First-principles data

* O vacancy close to the Ge(001)/GeO₂ interface, 0.6 Å into the amorphous GeO2 from interface 1, total charge 0, reaction: among the atoms of Ge-Ge + NH3, a step that breaks N-H and forms Ge-H: HISS (remark: one path at one site in one model; an end point may not be fully relaxed; the path dips below its start; not checked against measurements) IS energy referenced to the separated reactants, neutral site and gas-phase NH₃ -0.32 eV